Crystal	System	Theory	Remark	Result
reaction AlI3* → AlI2* + I* on Al-terminated θ-CuAl2(001) precovered with 15.7 Al per nm²	cell cross-section 1.46 nm^2	optB88-vdW//rev-vdW-DF2	the same calculation in rev-vdW-DF2 missed its lab check on clean surfaces' barriers; an adsorbed state may be short-lived	activation barrier from the adsorbed reactant 0.12 eV
surface reaction CO* → C* + O* over the Al-terminated (100) plane of NiAl	-	r²SCAN+rVV10//rev-vdW-DF2	the same calculation in rev-vdW-DF2 missed its lab check	activation barrier from the adsorbed reactant 0.53 eV; energy of the transition state relative to the gas-phase reactant -1.51 eV